Computed values

With r2SCAN on HSE06 geometries, we obtain for the Ca_Al-Cu_i complex in corundum (Al2O3) (charge -1, spin 1/2, about C3 symmetry, nucleus: Ca with 9 O at 2.04 to 2.80 Å, part of the defect, 2.7 Å from the atom with the most spin) (remark: this charge is never the stable one; the isotropic part lacks core polarization) an isotropic hyperfine coupling constant a_iso of ⁴³Ca of -1.41 MHz and an anisotropic ⁴³Ca hyperfine constant b (A∥ = a + 2b) of -0.07 MHz.